Formula  Case  Method  Remark  Result
O interstitial in amorphous In-Ga-O (In:Ga = 1:1)  charge -2, as an oxide ion, with O bonded to Ga at 1.88 Å, Ga at 2.06 Å, In at 2.16 Å, Ga at 2.21 Å  r²SCAN  a learned potential made the glass  highest harmonic wavenumber of the defect with the host atoms frozen 640 cm^-1; atoms-in-molecules (AIM) charge on that oxygen atom -1.35 e
one F atom replacing one O atom in amorphous In-Ga oxide (In:Ga atomic ratio 3:1)  charge -1, as a fluoride ion, with two electrons trapped near it, with F bonded to Ga at 1.86 Å  r²SCAN  a learned potential made the glass; in a larger cell the conduction band may take its electrons  highest harmonic wavenumber of the defect with the host atoms frozen 430 cm^-1; atoms-in-molecules (AIM) charge on that fluorine atom -0.81 e
one N atom replacing one O atom in a-InGaZnO4 cooled at a rate of 270 K ps⁻¹  charge -1, as a nitride ion, with N bonded to Zn at 1.95 Å, Zn at 1.98 Å, Ga at 1.98 Å, In at 2.10 Å  r²SCAN  a learned potential made the glass  highest harmonic wavenumber of the defect with the host atoms frozen 681 cm^-1; atoms-in-molecules (AIM) charge on that nitrogen atom -1.54 e
N on O's site in amorphous In-Ga-Zn oxide (In:Ga:Zn = 3:1:2)  charge -1, as a nitride ion, with N bonded to In at 2.05 Å, In at 2.12 Å, In at 2.14 Å  r²SCAN  a learned potential made the glass; in a larger cell the conduction band may take its electrons  highest harmonic wavenumber of the defect with the host atoms frozen 712 cm^-1; atoms-in-molecules (AIM) charge on that nitrogen atom -1.50 e
one N atom replacing one O atom in amorphous In-Zn oxide (In:Zn atomic ratio 1:5)  charge -1, as a nitride ion, with N bonded to Zn at 1.94 Å, Zn at 2.00 Å, Zn at 2.03 Å, Zn at 2.05 Å, Zn at 2.06 Å  r²SCAN  a learned potential made the glass  highest harmonic wavenumber of the defect with the host atoms frozen 560 cm^-1; atoms-in-molecules (AIM) charge on that nitrogen atom -1.53 e
O interstitial in amorphous In-Ga-Zn-O (In:Ga:Zn = 2:3:1)  charge -2, as an oxide ion, with O bonded to Ga at 1.96 Å, In at 2.07 Å, In at 2.20 Å  r²SCAN  a learned potential made the glass  highest harmonic wavenumber of the defect with the host atoms frozen 515 cm^-1; atoms-in-molecules (AIM) charge on that oxygen atom -1.25 e
amorphous Ga2O3 with one added water molecule (intact or forming two hydroxyl groups)  charge 0, as two hydroxyls, with O bonded to Ga at 1.88 Å, Ga at 1.95 Å, and O bonded to Ga at 1.99 Å, Ga at 2.03 Å  r²SCAN  a learned potential made the glass  highest harmonic wavenumber of the defect with the host atoms frozen 3780 cm^-1; average partial charge of that oxygen from Bader analysis -1.29 e
F interstitial in amorphous In-Ga-Zn-O (In:Ga:Zn = 1:4:1)  charge -1, as a fluoride ion, with F bonded to Ga at 1.98 Å, In at 2.20 Å, Ga at 2.32 Å  r²SCAN  a learned potential made the glass  highest harmonic wavenumber of the defect with the host atoms frozen 382 cm^-1; atoms-in-molecules (AIM) charge on that fluorine atom -0.79 e
interstitial F in amorphous In-Ga-Zn oxide (In:Ga:Zn = 3:2:1)  charge -1, as a fluoride ion, with F bonded to In at 2.17 Å, In at 2.17 Å  r²SCAN  a learned potential made the glass  highest harmonic wavenumber of the defect with the host atoms frozen 415 cm^-1; atoms-in-molecules (AIM) charge on that fluorine atom -0.81 e
one F atom replacing one O atom in amorphous In-Ga oxide (In:Ga atomic ratio 2:1)  charge -1, as a fluoride ion, with two electrons trapped near it, with F bonded to In at 2.23 Å, In at 2.32 Å, In at 2.33 Å  r²SCAN  a learned potential made the glass; in a larger cell the conduction band may take its electrons  highest harmonic wavenumber of the defect with the host atoms frozen 340 cm^-1; atoms-in-molecules (AIM) charge on that fluorine atom -0.81 e
F occupying the oxygen site in amorphous 10:1:1 In-Ga-Zn oxide  charge +1, as a fluoride ion, with F bonded to In at 2.15 Å, In at 2.26 Å, In at 2.49 Å  r²SCAN  a learned potential made the glass  highest harmonic wavenumber of the defect with the host atoms frozen 372 cm^-1; atoms-in-molecules (AIM) charge on that fluorine atom -0.80 e
Cl interstitial in amorphous In-Zn-O (In:Zn = 1:2)  charge -1, as a chloride ion, with Cl bonded to Zn at 2.60 Å, In at 2.64 Å, Zn at 2.69 Å, Zn at 2.77 Å  r²SCAN  a learned potential made the glass  highest harmonic wavenumber of the defect with the host atoms frozen 244 cm^-1; atoms-in-molecules (AIM) charge on that chlorine atom -0.68 e